formula & case & method & remark & result \\
\hline
amorphous HfO2 with 6.7 OH per nm² & reaction [C4H9S]* + Y(MeCp)3 → MeCp* + [C4H9S]Y(MeCp)2 (Y(MeCp)3 = tris(methylcyclopentadienyl)yttrium) at a full inhibitor layer of butanethiol (bound by BuSH + OH* → C4H9S* + H2O; 3.3 per nm²), 1.19 nm² cell, gas at 10 Pa & transition-state theory on rev-vdW-DF2//r²SCAN+rVV10 & not checked against measurements; in the adsorbed product the ligand only bridges to the surface; one patch of a glass that a learned potential made; with estimated vibrations & activation energy from the local Arrhenius slope for gaseous product desorption at 250 °C 1.35 eV; lg(k_des/s⁻¹) for gaseous product desorption, T = 250 °C 8.3 \\
amorphous Si3N4 with 4.3 NH2 and 4.3 NH per nm² & reaction Ru(tmm)(CO)3 → Ru(tmm)(CO)2* + CO (Ru(tmm)(CO)3 = tricarbonyl(trimethylenemethane)ruthenium) at a full inhibitor layer of pinacolborane (bound by HBpin + H* → BC6H12O2* + H2; 1.7 per nm²), less one molecule per cell,, 1.16 nm² cell, gas at 10 Pa & transition-state theory on r²SCAN+rVV10 & not checked against measurements; its edge-sharing tetrahedra may be unusually reactive; one patch of a glass that a learned potential made; the slab has a lower form; with estimated vibrations & activation energy from the local Arrhenius slope for gaseous product desorption at 250 °C 0.26 eV; lg(A/s⁻¹), desorption of the gaseous product, T = 250 °C 14.2; lg(k_des/s⁻¹) for gaseous product desorption, T = 250 °C 11.8 \\
a-SiO2 with a surface OH coverage of 4.1 per nm² & reaction [C2H3O2]* + CoCp(CO)2 → [C2H3O2]Co(C5H5)(CO)* + CO (CoCp(CO)2 = dicarbonyl(cyclopentadienyl)cobalt) at a full inhibitor layer of acetic acid (bound by AcOH + OH* → C2H3O2* + H2O; 3.4 per nm²), at a gas pressure of 10 Pa, in a 1.45 nm² simulation cell & transition-state theory on ωB97M-V//r²SCAN+rVV10 & not checked against measurements; one patch of a glass that a learned potential made; the slab has a lower form; with estimated vibrations & activation energy from the local Arrhenius slope for gaseous product desorption at 250 °C 0.20 eV; lg(k_des/s⁻¹) for gaseous product desorption, T = 250 °C 12.9 \\
TiN(111):F (one F in each N site of the next layer to grow) & reaction F* + HfCp(NMe2)3 → NMe2* + Hf(C5H5)F(NMe2)2 (HfCp(NMe2)3 = (cyclopentadienyl)tris(dimethylamido)hafnium), at a gas pressure of 10 Pa, in a 0.93 nm² simulation cell & transition-state theory on r²SCAN+rVV10 & not checked against measurements & activation energy from the local Arrhenius slope for gaseous product desorption at 250 °C 0.62 eV; lg(A/s⁻¹), desorption of the gaseous product, T = 250 °C 18.5; lg(k_des/s⁻¹) for gaseous product desorption, T = 250 °C 12.5 \\